Computed values

Within PET-OMat-S (machine-learned potential), a CrZrGe(10-10) slab (space group P-62m) (slab thickness = 17.5 Å) is found to have a surface energy γ of 2.00 J m-2.

Within HSE06 hybrid DFT, Ge substituting for Ga (site 1 of 8) in Ga8P2As3Sb3 (space group Pm) (1 in 16) (remark: doubtful) is found to have a ΔE_sub of 1.55 eV.

Fr4Zn2Cd2Sb3As (space group Imm2) was studied in PET-MAD-S 1.6 (machine-learned potential), where its aggregate shear-wave velocity V_S equals 1.400 km/s and its Debye temperature (elastic) equals 137.4 K.

Within HSE06 hybrid DFT, GaFe3N4 (space group P-43m) (remark: doubtful: a missing or small moment may come from starting with too little spin, or none) is found to have an average DOS within approximately ±0.4 eV of the Fermi level of 0.155 states/eV per atom.

Within r2SCAN meta-GGA, a Pd4WV(110) slab (space group P4/mmm) (slab thickness = 5.8 Å) is found to have an average DOS within approximately ±0.2 eV of the Fermi level of 0.881 states/eV per atom.

Within r2SCAN meta-GGA, ordered Hf0.5Ti0.5Ag (space group Cmm2) is found to have a Debye temperature (elastic) of 293.0 K.

Zr(Hf) (site 3 of 4) in ordered HfTa0.25Nb0.75N2 (space group Pm) (1 of 8 replaced) was studied in r2SCAN meta-GGA, where its length of lattice vector a equals 7.622 Å, its b equals 3.056 Å, its lattice constant c equals 7.656 Å, its mean distance between the dopant and its 6 nearest neighbours equals 2.265 Å and its change in cell volume per atom equals 0.213 %.

a RhNaS2(11-20) slab (space group P-3m1) (slab thickness = 7.2 Å) was studied in r2SCAN meta-GGA, where its surface energy γ equals 1.09 J m-2.

Within r2SCAN+D3(BJ)-ATM+SOC, HfSe5 (space group Cmcm) is found to have a formation enthalpy of -0.75 eV per atom.

Within HSE06 hybrid DFT, AlGa2B5N8 (space group Pm) is found to have a calculated max. energy gap near E_F of 5.195 eV and a calculated E_gap (HOMO-LUMO) of 5.195 eV.

Within DFT-LDA, a two-dimensional crystal of ordered InSe0.25S0.75 (remark: doubtful: it includes the strain energy of another functional's geometry) is found to have an enthalpy of mixing from the two-dimensional end members InSe and InS of the same structure type of 2.462 meV atom⁻¹.

Ga2TlCs3O6 (space group C2/m) was studied in r2SCAN meta-GGA, where its formation enthalpy equals -1.41 eV per atom.

The (100) surface of Al2BP2As (space group I-4m2) (7.3 Å film) was studied in r2SCAN+D4+SOC, where its EA equals 4.75 eV.

Within v2-sregTM, the (100) surface of TiTa2Ge2 (space group P4/mbm) (13.4 Å film) is found to have an average DOS within approximately ±0.2 eV of the Fermi level of 0.617 states/eV per atom.

Within DFT (PBEsol), a neutral Sn vacancy in Sc3Ir2CoSn3 (space group P-62m) (27-atom cell) is found to have an average DOS within approximately ±0.4 eV of the Fermi level of 0.568 states/eV per atom, a spin polarization near the Fermi level of -7.93 %, a total magnetization of the cell of 1.201 μ_B and a maximum local spin moment of 0.492 μ_B.

Within MGGAC, Sn(As) in Nb3AsTe3 (space group P6_3/m) (1 of 6 replaced) is found to have an average DOS within approximately ±0.4 eV of the Fermi level of 0.418 states/eV per atom.

a HfSr2Te4(010) slab (space group Pbam) (slab thickness = 19.7 Å) was studied in PET-OMAD-S (machine-learned potential), where its surface energy γ equals 0.47 J m-2.

a Pt2IrMo3(001) slab (space group P2/m) (slab thickness = 13.3 Å) was studied in PBEsol+DMFT, where its largest long-lived d-shell local moment in the paramagnetic state equals 0.170 μ_B, its largest equal-time local magnetic moment of any d shell equals 1.833 μ_B and its m*/m_band equals 1.100.

Within r2SCAN meta-GGA, S(O) (site 2 of 5) in Ti5TaO12 (space group C2/m) (1 of 24 replaced) is found to have an average DOS within approximately ±0.4 eV of the Fermi level of 0.485 states/eV per atom.

ordered Ba0.5Sr0.5PdP (space group P-3m1) was studied in DFT (PBEsol), where its average DOS within approximately ±0.2 eV of the Fermi level equals 0.649 states/eV per atom, its Hill-averaged shear modulus G_H equals 32.24 GPa, its VRH-averaged elastic modulus E equals 85.20 GPa, its elastic stiffness coefficient c11 equals 146.0 GPa, its elastic stiffness coefficient c12 equals 89.56 GPa and its elastic stiffness coefficient c13 equals 41.47 GPa.

Within r2SCAN meta-GGA, Ge(Si) in Mn2WSi (space group P4/mmm) (1 of 8 replaced) is found to have a length of lattice vector a of 4.035 Å, a lattice constant c of 2.951 Å, a mean distance between the dopant and its 8 nearest neighbours of 2.522 Å and a change in cell volume per atom of 0.546 %.

Within r2SCAN meta-GGA, N(i) (q = 0) in In3La9C2 (space group P-3m1) (28-site supercell) is found to have an average DOS within approximately ±0.4 eV of the Fermi level of 0.616 states/eV per atom.

GaZnMn4C2 (space group P-6m2) was studied in DFT (PBEsol), where its formation enthalpy equals -0.16 eV per atom.

Within r2SCAN+D3(BJ), VZr2Se6 (space group C2/m) is found to have an average volume per atom of 24.5 A^3/atom.